Simulation summary

At the PBEsol+D3 level, AlGa2Sb3 (P3m1) shows a K0 of 55 GPa.
At the PBE+D3(BJ) level, B3GaP4 (P-43m) (remark: doubtful: the gap is so narrow that the bands may be inverted) shows an orientationally averaged effective hole mass (harmonic average) of 0.240 m0.